{"formula": "BaSrCaFeO5", "sg": "Imm2", "case": "at 8 GPa", "xc": "PBEsol", "density of states within about 0.2 eV of the Fermi level [states/eV per atom]": 0.359, "spin polarisation near the Fermi level [%]": -84.71}
{"formula": "rhombohedral Lu4Al3N7", "sg": "R3m", "xc": "PBEsol", "lowest optical phonon at the zone centre (negative if imaginary) [cm⁻¹]": 53.27}
{"formula": "orthorhombic Ag2TiS3", "sg": "Cmc21", "xc": "r2SCAN", "lowest optical phonon at the zone centre (negative if imaginary) [cm⁻¹]": 23.13}
{"formula": "tetragonal Ta3W2V", "sg": "P4/mmm", "xc": "LDA (VWN)", "density of states within about 0.2 eV of the Fermi level [states/eV per atom]": 1.067}
{"formula": "cubic Ba2AuP", "sg": "Fm-3m", "xc": "r2SCAN", "volume [Å³/atom]": 30.6}
{"formula": "LaFe2C2", "sg": "Fmmm", "xc": "HSEsol", "calculated band gap [eV]": 0.00}
{"formula": "KNa2H3", "sg": "Immm", "xc": "AFQMC", "cohesive energy [eV/atom]": 1.966}
{"formula": "monoclinic Ca2PbCl6", "sg": "C2/m", "xc": "r²SCAN+rVV10", "density [g/cm³]": 3.431, "mean distance to the nearest neighbour [Å]": 2.796, "lattice constant a [Å]": 15.96, "lattice constant b [Å]": 4.368, "lattice constant c [Å]": 7.049, "β of the conventional cell [°]": 99.89}